Computed values

DFT-PBEsol predicts that sulfur interstitial migration in bixbyite In2O3 (path: the lowest for long-range travel, charge +2) (remark: a rival form or path lies close; not checked against measurements) has a lowest principal value of the saddle's elastic dipole less the ground state's orientation average (positive if it expands the crystal) of -6.8 eV, a middle principal value of the saddle's elastic dipole less the ground state's orientation average (positive if it expands the crystal) of -5.6 eV and a highest principal value of the saddle's elastic dipole less the ground state's orientation average (positive if it expands the crystal) of 10.3 eV.
PBEsol + Boltzmann transport with a constant relaxation time predicts that SrRh6As4 (space group P-6m2, no. 187) (r2SCAN lattice parameters and atomic positions) (remark: the same calculation in r2SCAN missed its lab check on Hall coefficients for a constant mean free path; a component's sign depends on the scattering that is assumed) has an ordinary weak-field Hall coefficient at 295 K (negative if electron-like) (field along a) of -1.61 ×10⁻¹⁰ m³/C, an ordinary weak-field Hall coefficient at 295 K (negative if electron-like) (field along c) of 0.370 ×10⁻¹⁰ m³/C and an ordinary weak-field Hall coefficient at 295 K (negative if electron-like) (averaged over directions) of -0.950 ×10⁻¹⁰ m³/C.
PBE0-D3(BJ)//ωB97X-D3(BJ) predicts that the gas-phase dissociative electron attachment e⁻ + SiMe2(SiMe3) → SiMe(SiMe3) + CH3⁻ (remark: not checked against measurements) has a thermochemical threshold energy at 0 K of 3.15 eV.
DFT (r2SCAN) predicts that Zn_Mg in B1 MgO (ground-state structure at each charge state q) (remark: not checked against measurements) has a relaxation volume (charge 0) of 0.9 Å³, a slope of the formation energy with tensile biaxial strain in the (001) plane (charge 0) of -13 meV/% and a slope of the formation energy with tensile strain under uniaxial stress along [110] (charge 0) of -6 meV/%.
binary-encounter-Bethe (BEB) theory on Hartree-Fock orbitals with an ωB97M-V threshold predicts that gaseous MgEt(OH) (name: ethyl(hydroxo)magnesium) (remark: not checked against measurements) has a total electron-impact ionization cross section at 70 eV of 10.4 Å², a total electron-impact ionization cross section at 100 eV of 10.0 Å², a total electron-impact ionization cross section at 200 eV of 7.87 Å², a total electron-impact ionization cross section at 500 eV of 4.59 Å² and a total electron-impact ionization cross section at 1000 eV of 2.78 Å².
r2SCAN+rVV10 predicts that polar orthorhombic (Pca21) ZrO2 with La on 6.25% of the cation sites and Mo on 3.12% of the cation sites (stress-free, one quasi-random Zr29La2MoO64 cell) has a mean Bader charge of La of 2.15 e, a mean Bader charge of Zr of 2.69 e, a mean Bader charge of Mo of 2.84 e and a mean Bader charge of O of -1.33 e.
transition-state theory on r2SCAN+rVV10 gives the reaction O-H* + MoOCl4 → O-MoOCl3* + HCl at a full inhibitor layer of acetic acid (bound by AcOH + OH* → C2H3O2* + H2O; 3.4 per nm²) on amorphous SiO2 with 4.1×10¹⁴ OH/cm² (1.45 nm² supercell, gas pressure 10 Pa) (remark: not checked against measurements; an unconfirmed saddle; one patch of a glass that a learned potential made; the separated products may be too high; the slab has a lower form; with estimated vibrations) a log10 of the net rate per site in s⁻¹, ignoring competing reactions (250 °C) of -15.2, a log10 of the net rate per site in s⁻¹, ignoring competing reactions (400 °C) of -12.1 and a log10 of the net rate per site in s⁻¹, ignoring competing reactions (550 °C) of -10.0.
DFT (r2SCAN) gives oxygen-vacancy–selenium complex near the amorphous SiO2/amorphous InGaZnO4 interface (model no. 2) (1.2 Å from interface 1 on the amorphous InGaZnO4 side) (remark: one site in one model; the glass itself may hold the carrier; its depth differs with its charge; the same calculation in HSE06 missed its lab check) a transition level above valence band of amorphous InGaZnO4 (+2/0) of 0.76 eV.
DFT (r2SCAN) gives an O atom (bonded to 1 In and 2 Ga at 1.84 to 2.18 Å) in amorphous InGaZnO4 of low density (5.53 g/cm³) (defect-free, quenched sample 8) (remark: such values missed their lab check; a learned potential made the glass) a quadrupole coupling C_Q of ¹⁷O of 6.13 MHz and a field-gradient asymmetry η of 0.05.
DFT (LDA) gives orthorhombic antipolar ZrO2 (space group No. 61, Pbca) containing cadmium on 6.25% of its cation sites and charge-balancing oxygen vacancies on 3.12% of its O sites (σ = 0, single SQS configuration, Zr30Cd2O62) (remark: not checked against measurements) a calculated band gap (counting any defect levels) of 3.21 eV.
hybrid DFT (HSE06) gives N_i in 3C-SiC (ground-state structure at each charge state q) (remark: the spin is unsure; not checked against measurements) a relaxation volume (charge +1, Fermi level at the valence band top) of 10.4 Å³, a relaxation volume (charge +1, Fermi level at the conduction band bottom) of 9.9 Å³, a slope of the formation energy with tensile biaxial strain in the (001) plane (charge +1, Fermi level at the valence band top, minimum over orientations) of -348 meV/%, a slope of the formation energy with tensile biaxial strain in the (001) plane (charge +1, Fermi level at the valence band top, maximum over orientations) of -33 meV/%, a slope of the formation energy with tensile strain under uniaxial stress along [110] (charge +1, Fermi level at the valence band top, minimum over orientations) of -184 meV/% and a slope of the formation energy with tensile strain under uniaxial stress along [110] (charge +1, Fermi level at the valence band top, maximum over orientations) of -5 meV/%.
CCSD(T)//PBE0-D3(BJ) predicts that the gas-phase reaction SnFCl3 → SnFCl2 + Cl has a bond dissociation enthalpy at 298 K of 348.3 kJ/mol.
PBE0-D3(BJ) on r2SCAN+rVV10 geometries predicts that the reaction Si-H + CH3OH → Si-OCH3 + H2 of one molecule with one Si-H bond in amorphous silicon nitride with 20 at.% incorporated H (SiN:H, simulated as Si44N62H26) (attack at Si bearing 1 H and 3 N, leaving H attached to 1 Si, at one 1.49 Å bond selected for a low-energy product) (remark: barely checked against measurements; the glass is a bond-switching model; probably about 0.2 eV too low, to judge by coupled cluster on molecules) has a transition-state energy (relative to the free gas and the empty glass) of 1.37 eV and an activation barrier (from the molecule's lowest state beside the bond) of 2.11 eV.
harmonic transition-state theory on RPBE//rev-vdW-DF2 gives the reaction Ru(EtCp)2* → Ru(EtCp)* + (EtCp)* on Ru(0001) precovered with 1.3 (EtCp) per nm² (surface cell area 1.59 nm²) (remark: DFT didn't follow the whole path; may be too fast, as any rise to the separated fragments isn't counted) a log10 of the reaction probability per collision from the gas (300 °C, if the layer doesn't block it) of -27.3.
non-spin-polarized r2SCAN+rVV10//rev-vdW-DF2 in VASP gives the reaction CH3CH2CH2C* → CH3CH2CHC* + H* on Rh(211) (remark: the same calculation in rev-vdW-DF2 missed its lab check; these minima needn't be the lowest) a forward barrier from the local minimum just before the transition state of 0.521 eV and a reverse barrier from the local minimum just after the transition state of 0.644 eV.
hybrid DFT (HSE06) predicts that an O atom (bonded to 1 Si at 1.67 Å and 2 Ga at 1.88 to 1.99 Å; 0.4 Å into the amorphous SiO2 from the interface) in a stack of non-crystalline SiO2 on the (010) plane of beta-phase Ga2O3 (remark: one small model of the interface) has an intrinsic-atomic-orbital (IAO) charge of O (ground state) of -0.83 e.